First-principles data

Q: What does r²SCAN give for sodium on the calcium site in CaO4Sc2 (space group Cmcm, #63) (1 in every 6 substituted)?
A: The a is 3.113 angstrom, the b is 10.32 angstrom, the unit cell dimension c is 10.31 angstrom, the ⟨d⟩ from the doped site to its 6 NNs is 2.453 angstrom and the relative variation of the volume per atom is -0.070 %.

Q: What does PBEsol give for the (11-20) surface of CoIr3 (space group R-3m, #166) (film 8.0 angstroms in thickness)?
A: The calculated band gap is 0.00 eV.